Calculated properties

GGA-PBE gives LiInAsCl [P6̄m2, hexagonal] an atomic volume of 29 Å³ per atom.